hexagonal BaPt5 (No. 191) ((0001) in-plane biaxial strain of +1.5%, no out-of-plane cell relaxation) was studied in PBE, where its density of electronic states g(E) within roughly 0.2 eV on either side of the Fermi level equals 0.697 states/eV per atom, its strain energy equals 7.496 meV/atom and its average in-plane stress (σxx + σyy)/2 (tensile > 0) equals 4.068 GPa.
Within MACE-MPA-0 (machine-learned potential), hexagonal BaLi9Co2 (No. 191) is found to have a Voigt–Reuss–Hill shear modulus of 10.34 GPa, a Hill Young's modulus EH of 26.01 GPa, an elastic tensor component C11 of 43.60 GPa, an elastic tensor component C12 of 13.39 GPa, an elastic tensor component C13 of 10.74 GPa and an elastic tensor component C33 of 18.71 GPa.
Within PBE, orthorhombic NaO (No. 71) is found to have a mh* (harmonic average over directions) of 2.901 mₑ.
chalcopyrite AgInS2 was studied in PBEsol, where its unit cell dimension a equals 5.801 Å, its c lattice constant equals 11.34 Å, its crystal density equals 4.992 g cm⁻³, its mean NN distance equals 2.486 Å and its d_min(Ag–any atom) equals 2.508 Å. In experiments on AgInS2 (I-42d), a = 5.828, c = 11.19 Å (chalcopyrite, L.T., 298 K) and the density is 4.97 g/cm³ (chalcopyrite).